First-principles data

MgSnO2 in #99 by PBE+D3(BJ) (remark: doubtful) => V/N 17.1 Å³ per atom
LiScFe2O4 in #123 by DFT-PBE => V/N 10.2 Å³ per atom